Calculated properties

PBEsol predicts that a (110)-oriented L10 NiCu surface (3.5 Å thin film) has a work function φ of 5.1 eV.
MACE-MPA-0+D3(BJ) (machine-learned potential) predicts that the (001) surface of rock-salt KCl [Fm-3m] (9.4 Å film) has a specific surface energy of 0.2 J m-2. As measured, the (001) surface of KCl (Fm-3m) has a surface energy of 0.11 J/m² ((001) face, extrapolated to 0 K, cleavage or contact angle).
HSE06 predicts that the (001) surface of MgO [Fm-3m] (12.6 Å film) has a calculated lowest direct band-gap energy E_dir of 5.001 eV. In experiments on bulk MgO (Fm-3m), the band gap is 7.8 eV (direct).
PBEsol predicts that the point defect V_In× in InGaN2 [P-4m2] (32-site supercell) has a total spin moment m_s of the cell of 3 Bohr magnetons and a largest single-site spin moment (m_max) of 0.423 Bohr magnetons.